{"formula": "magnesium aluminum boride MgAl3B8", "sg": "Pmmm, orthorhombic", "xc": "r2SCAN", "lowest zone-centre optic mode frequency (negative when imaginary) [cm^-1]": 221.6}
{"formula": "MoSSe", "sg": "P63mc, hexagonal", "case": "+0.8% biaxial strain in the (0001) plane", "xc": "MACE-MPA-0+D3(BJ) (machine-learned potential)", "volume [Å3/atom]": 19.0}
{"formula": "magnesium zinc oxide Mg2ZnO3", "sg": "P-3m1, trigonal", "case": "-1% biaxial strain in the (0001) plane", "xc": "BLYP", "volume [Å3/atom]": 11.8}
{"formula": "CdHgSSe", "sg": "R3m, rhombohedral", "xc": "MACE-MPA-0 (machine-learned potential)", "remark": "without LO-TO splitting", "highest optical phonon frequency at Γ [cm^-1]": 238}